| formula | symmetry | system | lab value | functional | remark | result |
|---|---|---|---|---|---|---|
| RuCo2NiSi8 | P4/mmm | Au substituting for Co, 1 in 4 | - | DFT-PBEsol | - | ΔE_sub 1.79 eV |
| Br1 Cu2 Se1(11-20) surface | R3m | 3.9 Å film | - | PBE+D3 | - | calculated bandgap 0.00 eV |
| Co2 Mo1 Si2 V1 | Pmn21 | - | - | PET-OMat-S (machine-learned potential) | without LO-TO splitting | highest optical phonon frequency at Γ 439 cm⁻¹ |
| Ta4InTe4Se4 | F-43m | (001) surface, 11.2 Å film | - | DFT-PBEsol | - | WF 4.63 eV |
| B3 N1 P2(100) surface | Imm2 | 7.5 Å film | - | DFT-PBEsol | - | CBM depth below vacuum 4.80 eV |
| ordered WS1.5Se0.5 | P3m1 | substitutional iron on the tungsten site (Fe_{W}) (next to 6 S), under +1% of biaxial strain in the (0001) plane, 1 in 8 | - | DFT-HSE06 | - | calculated highest occupied to lowest unoccupied eigenvalue gap 0.022 eV; net spin magnetisation per cell 2 μB; highest spin moment of any atom 2.968 μB |
| HfTiSi4 | Amm2 | neutral Hf vacancy, 30-atom cell, from the pure elements | - | DFT-PBE | doubtful: it includes the strain energy of another functional's geometry | ΔEf 3.07 eV |
| α′-CoFe(110) surface | - | 8.0 Å film | - | revPBE | - | total magnetic moment per atom 2.28 μ_B/atom |
| Al1 Pd1 | - | (001)-oriented film, about 7 Å thick, with Ge for the outermost Al | - | DFT-PBE | - | mean nearest-neighbour distance 2.566 Å; separation of the outermost nuclei along the surface normal 5.836 Å; first-neighbor distance from a substitutional site to the film's host atoms 2.586 Å |
| ordered Sc0.8In0.2N(010) surface | Immm | 9.0 Å film | - | DFT-r2SCAN | - | CBM depth below vacuum 2.87 eV |
| CoAs | Pnma | (010) surface, 5.2 Å film | - | DFT-PBE | - | mean nearest-neighbour distance 2.268 Å; film thickness t from the outermost nuclear positions 3.601 Å; closest atom–atom distance 2.245 Å |
| Sc2Ta2GaAs | F222 | - | - | DFT-PBE | - | volume 18.3 Å³ per atom |
| ordered Mg0.2Zn0.8O | R3m | substitutional nitrogen on the oxygen site (N_{O}) (site 4 of 5), 20% N | - | DFT-r2SCAN | - | net spin magnetisation per cell 0.992 μB; highest spin moment of any atom 0.659 μB |
| Ni1 Si2(111) surface | Fm-3m | 6.2 Å film | Ni1 Si2 (Fm-3m): work function = 5.03 eV | DFT-PBEsol | - | WF 4.55 eV |
| Ca1 Si2 | - | (11-20)-oriented film, about 8 Å thick, with Cd for the outermost Ca | - | DFT-r2SCAN | doubtful | D(E) averaged from about 0.2 eV below to about 0.2 eV above EF 0.236 states/eV per atom |
| Mo2S3Se | Pm | sheet, 2 layers | - | rVV10 | - | hole effective mass (harmonic mean over directions) 1.182 m0 |
| AuCu3-type LaSn3(111) surface | - | 8.3 Å film | - | DFT-PBE | - | γ_surf 0.51 J m⁻² |
| Hf1 S6 Sn2 | R-3 | - | - | DFT-PBE | doubtful: it includes the strain energy of another functional's geometry | E_f -0.72 eV/atom |
| ordered Ta0.5Nb0.5P2(010) surface | Cm | 6.5 Å film | - | PET-OMat-S (machine-learned potential) | - | γ_surf 1.67 J m⁻² |
| O4 Ta1 W1(100) surface | Cmmm | 14.0 Å film | - | DFT-PBEsol | - | D(E) averaged from about 0.2 eV below to about 0.2 eV above EF 0.466 states/eV per atom |
| tetragonal PbTiO3 | P4mm | neutral Pb-on-Ti antisite, 30-atom cell | - | PBE0 | - | calculated largest spacing between adjacent energy levels near the Fermi level 3.531 eV; calculated highest occupied to lowest unoccupied eigenvalue gap 3.531 eV |
| Al2 Mg1(010) surface | Cmmm | 12.6 Å film | - | EAM (force field) | - | γ_surf 0.72 J m⁻² |
| hexagonal-diamond Ge(10-11) surface | - | 10.7 Å film, hydrogen-capped | - | PET-MAD-S 1.6 (machine-learned potential) | - | surface energy referenced to the bulk and molecular H2 0.433 J m⁻² |
| Si4 Ta1 Ti3 | Pmmm | neutral titanium vacancy (V_{Ti}) (site 1 of 3), 32-atom cell | - | DFT-PBE | - | average nearest-neighbor outward relaxation at the defect site -0.086 Å; maximum host-atom displacement 0.156 Å |